Q: What does DFT (PBE) give for O-site N (N(O)) (next to 3 Ga) in AlGaZnO4 (space group R3m) (N doping level: 6.25%)?
A: The a-axis length is 3.158 Å, the cell parameter along the c axis is 26.19 Å, the average distance from the impurity site to the 3 nearest atoms is 1.827 Å and the relative variation of the volume per atom is 0.697 %.

Task: estimate the DFT (r2SCAN) result for S-site Te (Te(S)) (next to 4 Zn) in ordered Hg0.25Zn0.75S0.5Se0.5 (space group Pmm2) (1 of 8 replaced).
Answer: a-axis length 4.001 Å, unit-cell edge length b 4.027 Å, cell parameter along the c axis 11.51 Å, average distance from the impurity site to the 4 nearest atoms 2.601 Å and relative variation of the volume per atom 2.455 %